Computed values

tetragonal TiNb3C2N2 [I4/mmm] by PET-OMat-S (machine-learned potential) => volume 10.9 Å³/atom
monoclinic NaZnCdInS4 [Cm] by MS0 => volume 24.4 Å³/atom
CaTaNi4Pd2 [P-4m2] by N12 => volume 13.9 Å³/atom
cubic Po2S3O [Pn-3m] by DFT-PBEsol => volume 21.5 Å³/atom
tetragonal AuCu3Al2 [I4_1/amd] by PET-OMat-S (machine-learned potential) => volume 13.8 Å³/atom
La4Cu2O [I4/mmm] by SevenNet-0 (machine-learned potential) (remark: doubtful: it relaxed to a cell whose proportions differ from the given one's by over 8%) => volume 25.8 Å³/atom
monoclinic Zr2Sn3S7Se3 [Cm] by rVV10 => volume 24.6 Å³/atom
orthorhombic Cu2Ga6As3PTe4 [Fmm2] by DFT-HSE06 => volume 24.7 Å³/atom